Calculated properties

Calculations on amorphous SiBCN with 8% H and one added K atom (q = +1, midgap Fermi level, mean over the most stable site in each supercell) with DD-PBE0 on r2SCAN geometries (remark: not checked against measurements; the glass is a bond-switching model; the guest binds to a flaw of the glass in some cells; the glass settled further in some cells) yield a solution energy relative to a free K atom of -2.50 eV.
With RPBE//rev-vdW-DF2, we obtain for cyclo-[CH2CH2CH2CHCH] on Si-terminated NiSi2(111) (remark: the same calculation in rev-vdW-DF2 missed its lab check) an adsorbate binding energy (negative = attractive) of -0.28 eV and a formation energy with CH4(g) and H2(g) as reference states of 5.09 eV.
Calculations on GaCl3 adsorbed at the hydroxylated (111) facet of bixbyite-structured In2O3 bearing 3.4 bridging OH groups per nm² (undissociated, 0.56 molecules/nm²) with r2SCAN+rVV10 yield a d_min(Cl_ads-In_surf) of 2.77 Å, a d_min(Ga_ads-O_surf) of 1.85 Å, a shortest H···Cl hydrogen-bond distance (surface O-H donor) of 2.25 Å and a largest change in Ga-Cl bond length on adsorption of 0.156 Å.
Calculations on the reaction Al-O + NH3 → Al-NH2 + H-O of one molecule with one Al-O bond in amorphous Zr2Al2O7 (at one 1.78 Å bond picked as typical, with the attacked Al bonded to 5 O, and the leaving O to 2 Al and 1 Zr at angles of 95° and 136° to the bond) with transition-state theory on r2SCAN+rVV10 (remark: not checked against measurements; a learned potential made the glass; other bonds change too; the search is unsure in glasses with a metal; the attacked bond doesn't fully break; includes a lasting rearrangement of the glass; no tunnelling or back reaction) yield a decadic logarithm of the rate in s⁻¹, normalised per bond, with the dissolved molecules in equilibrium with 1 bar of gas at 400 °C of -15.7 and a decadic logarithm of the rate in s⁻¹, normalised per bond, with the dissolved molecules in equilibrium with 1 bar of gas at 900 °C of -7.1.
Calculations on an isolated pair of neutral Cl and Co atoms (lowest electronic state found, relative to the separate atoms) with scalar-relativistic PBE0 (remark: not checked against measurements) yield a two-body interaction energy at 0.2 Å separation of 8737.5 eV, a two-body interaction energy at 0.25 Å separation of 5465.7 eV, a two-body interaction energy at 0.3 Å separation of 3569.5 eV, a two-body interaction energy at 0.35 Å separation of 2398.3 eV, a two-body interaction energy at 0.4 Å separation of 1660.0 eV and a two-body interaction energy at 0.45 Å separation of 1189.1 eV.
With rev-vdW-DF2, we obtain for the reaction Ta((CH3)3CN)(NH2)* → Ta((CH3)3CNH)(NH)* on N-terminated ε-TaN(10-11) (remark: this method missed its lab check) an activation energy from the adsorbed reactant of 1.94 eV.
Calculations on In(OH)2(H2O)–AsH2 + H3O⁺(aq) (In–As acid hydrolysis, InAs cluster model) (1 M etchant, +3 explicit H2O, hydrolytic cleavage) with LC-ωPBE-D3(BJ)/SMD//B3LYP-D4 (remark: this method missed its lab check; includes the metal's uptake of water; the metal may hold too few waters) yield a relative Gibbs energy of the pre-reactive complex (25 °C, separated reactants as zero) of -31.6 kJ/mol, a Gibbs energy of the first transition state relative to the separated reactants (3 H transfers, 25 °C) of 50.2 kJ/mol, a free energy of the intermediate with respect to the isolated reactants at 25 °C (bond unbroken, no new group on the metal center except water) of -6.8 kJ/mol, a G(TS2) − G(separated reactants) for the In–As bond-breaking step at 25 °C of 21.4 kJ/mol and a Gibbs free energy of the product complex relative to the separated reactants at 25 °C of 10.2 kJ/mol.
Calculations on an S atom (bonded to H and C, and to Ni of the surface) of intact adsorbed MeSH on bare NiSi(010), in the setting Pnma, whose b is the shortest axis (coverage 0.89 per nm²) with r2SCAN on r2SCAN+rVV10 geometries (remark: the thin slab distorts; the surface is metastable, as it has a lower form; at best metastable, as a reacted form is lower) yield a ground-state partial charge on S from Bader analysis of 0.07 e, a q_Bader(S) with the core hole (hole charge included) of -0.09 e and a gain in QTAIM electron population of the adsorbate due to the core hole (exaggerates the charge transfer) of 0.57.
Calculations on an O atom (bonded to 2 In and 1 Zn; 3.00 Å from the defect) at an O vacancy holding two H (charge 0; as two H on metals; the missing O was bonded to 2 In and 2 Zn; nearest metals In at 2.2 Å, In at 2.2 Å, Zn at 2.6 Å, Zn at 3.1 Å and In at 3.7 Å) in amorphous multicomponent oxide with In, Ga and Zn cations in a mole ratio of 2:1:2 with HSE06 on r2SCAN geometries (remark: such values missed their lab check; a learned potential made the glass; the sign means little, as η is near 1) yield a ¹⁷O quadrupole coupling C_Q (eQV_zz/h) of 3.34 MHz.
With rev-vdW-DF2, we obtain for the surface reaction Mo(PF2)(PF3)2_ads → Mo(PF3)2_ads + PF2_ads over Mo(110) (remark: this method puts whole depositions too far uphill) a reaction energy relative to isolated adsorbed species, without coadsorbate interactions of -1.08 eV.
With r2SCAN-D4/SMD//B3LYP-D4, we obtain for hydrolytic Si–N scission mediated by aqueous H3PO4 in a SiH(OH)2-NHSiH3 cluster representing silicon nitride (associative pathway, 3 additional explicit waters, etchant concentration 1 mol/L) (remark: this method missed its lab check; in ωB97M-V/SMD it lies below a neighboring minimum, so is no barrier from that side) a free energy of the hydrogen-transfer transition state TS2 with respect to the isolated reactants at 25 °C of 3.7 kJ/mol.
With HSE06 at r2SCAN's lattice, we obtain for C in an interstitial position in monoclinic O2Zr (No. 14) (charge +4, C1 symmetry, local vibrational mode: the highest of 4) (remark: its lab check passed, but had no case like this; the structure may be metastable in r2SCAN) a harmonic frequency ω of 1563 cm-1.